{"compound": "intermetallic GdNi2Hg", "space_group": "Pmma", "method": "r2SCAN meta-GGA", "mean Bader charge (Gd) [e]": 1.51, "mean Bader charge (Ni) [e]": -0.36, "mean Bader charge (Hg) [e]": -0.80}
{"compound": "thallium vanadium bromide Tl2VBr6", "space_group": "C2/m", "method": "r²SCAN+U+rVV10", "net moment [μB/atom]": 0.11}
{"compound": "strontium antimonide Sr2Sb3", "space_group": "P21/c", "method": "r²SCAN+rVV10", "energy of formation [eV/atom]": -0.97}
{"compound": "hafnium tin fluoride HfSn2F8", "space_group": "C2/m", "method": "r²SCAN+rVV10 shifted to the HSE06 gap", "refractive index at 589 nm (at 31° from c)": 1.68, "refractive index at 589 nm (along b)": 1.71, "refractive index at 589 nm (at 15° from a)": 1.76}
{"compound": "V2LiO6H", "space_group": "C2/c", "method": "HSE06 hybrid DFT", "theoretical band gap [eV]": 4.48}
{"compound": "ZrTaO4", "space_group": "P21/c", "method": "r2SCAN meta-GGA", "bulk over shear modulus": 2.80, "longitudinal sound speed [km/s]": 6.69, "transverse sound speed [km/s]": 3.29, "mean sound speed [km/s]": 3.70, "Debye temperature [K]": 476, "minimum lattice thermal conductivity [W/(m K)]": 1.4}
{"compound": "bcc antimony", "method": "r²SCAN+rVV10", "mean Bader basin volume (Sb) [Å³]": 26.5}
{"compound": "palladium(II) bromide (PdBr2)", "space_group": "C2/c", "lab value": "PdBr2 (P21/c): formation enthalpy -104.2 kJ/mol (298 K)", "method": "r²SCAN+rVV10", "energy of formation [eV/atom]": -0.38}
{"compound": "niobium pyrophosphate (NbP2O7)", "space_group": "Pca21", "method": "r2SCAN meta-GGA", "effective density of valence states at 300 K [per cm³]": 1.9e+20, "distance to the next valence band of its spin [eV]": 0.00}
{"compound": "Cs2K3AuP2", "space_group": "P63/mmc", "method": "r²SCAN+rVV10", "energy above hull [meV/atom]": 0.0, "cohesive energy [eV/atom]": 2.39, "density [g/cm³]": 3.81, "formation energy with spin-orbit coupling [eV/atom]": -0.493}
{"compound": "C12H14N2O2S2", "space_group": "P-1", "method": "r²SCAN+rVV10", "electrons per atom (filled shells, C 2p)": 2.7, "band centre from the valence band top (filled shells, C 2p) [eV]": -5.16, "electrons per atom (filled shells, H 1s)": 0.7, "band centre from the valence band top (filled shells, H 1s) [eV]": -5.80, "electrons per atom (filled shells, O 2p)": 4.5, "band centre from the valence band top (filled shells, O 2p) [eV]": -4.29}
{"compound": "Cd4TeS3", "space_group": "R3m", "method": "r²SCAN+rVV10", "bulk modulus [GPa]": 56}
{"compound": "nickel silver antimonide NiAgSb2", "space_group": "P-3m1", "method": "r2SCAN meta-GGA", "mean Bader basin volume (Ni) [Å³]": 13.3, "mean Bader basin volume (Ag) [Å³]": 19.8, "mean Bader basin volume (Sb) [Å³]": 24.6}
{"compound": "intermetallic Sc4Zn3Ga", "space_group": "R-3m", "method": "r2SCAN meta-GGA", "states at the Fermi level [per eV per atom]": 0.75}
{"compound": "Bi2CuHfS5", "space_group": "Cmc21", "method": "r²SCAN+rVV10", "plasma frequency [eV]": 1.90, "rms Fermi velocity [×10⁵ m/s]": 3.85, "resistivity times mean free path [×10⁻¹⁶ Ω m²]": 55.9, "lowest plasma frequency [eV]": 0.95, "highest plasma frequency [eV]": 2.81, "resistivity times mean free path along best axis [×10⁻¹⁶ Ω m²]": 26.3}
{"compound": "Eu2Ge", "space_group": "Pnma", "method": "r2SCAN meta-GGA", "theoretical whole band gap of the insulating spin [eV]": 0.61}
{"compound": "InFeO2Cl2", "space_group": "Pmm2", "method": "r²SCAN+U+rVV10", "electron mass within layers [m_e]": 5.2, "electron density of states mass [m_e]": 12, "effective density of conduction states at 300 K [per cm³]": 1.1e+21, "distance to the next conduction band of its spin [eV]": 0.09, "hole mass [m_e]": 3.8, "hole mass within layers [m_e]": 3.0}
{"compound": "lanthanum rhodium silicide La3RhSi3", "space_group": "C2/m", "method": "HSE06 hybrid DFT", "theoretical band gap [eV]": 0.00}
{"compound": "cadmium beryllium oxide CdBeO2", "space_group": "I-42d", "method": "r²SCAN shifted to the HSE06 gap", "onset of direct absorption at 1 per μm [eV]": 3.05, "theoretical onset above band gap [eV]": 0.14, "onset of direct absorption at 10 per μm [eV]": 3.81, "direct absorption at 589 nm [per μm]": 0.00, "efficiency of an ideal solar cell 0.5 μm thick by direct absorption [%]": 3.8}
{"compound": "intermetallic Ca2In9Sn", "space_group": "P4/mmm", "method": "r2SCAN meta-GGA", "unscreened plasma energy of free electrons [eV]": 5.72, "least unscreened plasma energy over polarisations [eV]": 5.00, "lowest plasmon [eV]": 11.46, "plasmonic quality −ε1/ε2 at 633 nm": 2.0, "sunlight absorbed by an opaque piece [%]": 15, "daylight through a 10 nm film [%]": 18}
{"compound": "HgRu2O6", "space_group": "P-31m", "method": "r2SCAN meta-GGA", "hole mass (in the ab plane) [m_e]": 1.0, "hole mass (along c) [m_e]": 1.8}
{"compound": "cesium scandium tin chloride CsScSnCl6", "space_group": "P312", "method": "r²SCAN+rVV10 shifted to the HSE06 gap", "refractive index at 589 nm (across c)": 1.85, "refractive index at 589 nm (along c)": 1.76}
{"compound": "cerium yttrium copper silicide CeYCu2Si2", "space_group": "P-3m1", "method": "r2SCAN meta-GGA", "permittivity at 633 nm (ε1)": -3.2, "permittivity at 633 nm (ε2)": 16}
{"compound": "intermetallic PdAuZn2", "space_group": "Fm-3m", "method": "r2SCAN meta-GGA", "elastic constant (C11) [GPa]": 153, "elastic constant (C12) [GPa]": 147, "elastic constant (C44) [GPa]": 69.3}